Simulation summary

Cu7Cd (#225), +1.5% strain applied along the [001] axis by MS-PBEl → calculated band gap 0.00 eV
KSnH (P21/m) by r²SCAN → calculated band gap 0.67 eV
Na2TlAsO4 (#121), same cell size and shape as Na2TlPO4 by DSH → calculated band gap 5.52 eV
Ag2SbGaTe4 (#5) by HSE06 → calculated band gap 0.88 eV
Hf2Nb3CrN6 (#156) by PBEsol+DMFT → calculated band gap 0.00 eV
magnesium orthosilicate (#139) by B3LYP → calculated band gap 5.81 eV [measured: Mg2SiO4 (forsterite, Pnma): optical gap 7.5 eV (single crystal, onset of absorption, possibly excitonic, band gap may be higher, optical transmission)]
Sc3Ru2Ga (#123) by r²SCAN → calculated band gap 0.00 eV
Sn2HfF8 (#12), under biaxial strain of +1.5% in the (001) plane by DSH → calculated band gap 6.83 eV
CsKTi2O12I2 (C2), +2.4% biaxial strain in the (001) plane by GW (G0W0@PBE) → calculated band gap 4.28 eV
Nb2BiS6 (#12), (001)-plane biaxial strain: -1.5%, cell clamped out of plane by HSE12s → calculated band gap 0.00 eV
cubic scandium trifluoride, -2% strain applied along the [110] axis by r²SCAN → calculated band gap 7.24 eV
Au2Ag2Sn3 (#38) by MVS → calculated band gap 0.00 eV
Pb3SnCd2Te6 (#164), P-3m1 ordered phase, 17% dissimilar pairs by LDA (remark: doubtful: the gap is so narrow that the bands may be crossed or inverted) → calculated band gap 0.04 eV
VPt3Se6Te2 (#156), +2% strain applied along the [11-20] axis by sX-LDA → calculated band gap 0.00 eV
Bi2O2S (Pnnm) by GLLB-SC → calculated band gap 2.08 eV
BaSrCa2As2O (#107) by HSE06 → calculated band gap 1.46 eV
Ba4PBiS (#107), at 1 GPa by PBEsol → calculated band gap 0.43 eV
Ta3WB3 (#160), at 3 GPa by r²SCAN → calculated band gap 0.00 eV
CrHfF6 (#139), opposite spins on successive (110) layers by HSE06 → calculated band gap 3.86 eV
Hf5Sb4 (#193) by r2SCAN+SOC → calculated band gap 0.00 eV
Sn4Zn4Te3Se5 (#35) by LDA → calculated band gap 0.00 eV
Ge5TeSe4 (#12), at 3 GPa by HSE06 → calculated band gap 0.20 eV
InSbTe2 (#12), at 2 GPa by MS-PBEl (remark: doubtful: the gap is so narrow that the bands may be crossed or inverted) → calculated band gap 0.10 eV
Cs2AuBi (#63), under biaxial strain of +1.5% in the (100) plane by HSE06 → calculated band gap 1.20 eV